Simulation summary

formula	space group	case	theory	result
InN	F-43m	F on the N site (F<sub>N</sub>), 1 in 16	DFT (r2SCAN)	unit cell dimension a 5.034 Å; avg. dopant–NN distance (4 neighbors) 2.361 Å; change in average atomic volume 2.089 %
ZnAu<sub>7</sub>	Fm-3m	Al on the Zn site (Al<sub>Zn</sub>), 1 in 4	DFT (r2SCAN)	unit cell dimension a 8.185 Å; avg. dopant–NN distance (12 neighbors) 2.885 Å; change in average atomic volume -0.043 %
MoAs2	C2/m	Ca substituting for Mo, 16.7% Ca	DFT (r2SCAN)	unit cell dimension a 9.268 Å; b 3.374 Å; cell parameter along the c axis 7.836 Å; avg. dopant–NN distance (11 neighbors) 2.947 Å; change in average atomic volume 5.355 %
Ni<sub>5</sub>GeSi	P4/mmm	Bi on the Ge site (Bi<sub>Ge</sub>), 1 in 4	DFT (r2SCAN)	unit cell dimension a 3.659 Å; cell parameter along the c axis 6.187 Å; avg. dopant–NN distance (12 neighbors) 2.638 Å; change in average atomic volume 3.117 %